First-principles data

FeCoNi2B4 (space group Pmm2), [100], [010] shear strain component = +4.5% by PBEsol → net moment 0.2 μB/atom
In3GaS4 (space group P3m1), on the lattice of In3GaSe4 by PBE+D3(BJ) → calculated smallest direct gap 0.492 eV
Pb2RuNbO6 (space group I4/m) by LDA → density of states within about 0.4 eV of the Fermi level 0.334 states/eV per atom, spin polarisation near the Fermi level -41.35 %, largest spin moment on one atom 0.517 μB
SiGa (space group F-43m) by LDA → density 3.846 g/cm³
TlGeI3 (space group R3m), uniaxial strain ε = +1.6% along [0001] by LDA → hole mass (harmonic mean over directions) 0.283 m_e
Ge4SeS3 (space group Pm-3m) by PET-MAD-S 1.6 (machine-learned potential) → volume 21 Å³/atom
Hf4S5Te3 (space group Pm), uniaxial strain ε = +1.5% along [010] by PBE+D3(BJ) → density of states within about 0.4 eV of the Fermi level 0.129 states/eV per atom, energy relative to the unstrained cell 1.156 meV/atom, uniaxial stress, positive in tension 1.313 GPa
Sn2SSe (space group R-3m) by LDA → energy of formation -0.4 eV/atom